Computed values

compound & system & functional & remark & molecular adsorption energy (negative if bound) [eV] \\
\hline
bare W(110) & tetrakis(ethylmethylamido)hafnium adsorbed on a full inhibitor layer of butanethiol (bound by BuSH → C4H9S* + ½ H2; 6.1 per nm²), 1.48 nm² cell & rev-vdW-DF2//r2SCAN+rVV10 & not checked against measurements & -0.51 \\
Cu(111) (clean surface) & tricarbonyl(1,3-cyclohexadiene)ruthenium adsorbed on a full inhibitor layer of 3-hexyne (bound by hexyne → C6H9* + ½ H2; 2.7 per nm²), simulation cell cross-section 1.48 nm² & rev-vdW-DF2//r2SCAN+rVV10 & not checked against measurements & -0.40 \\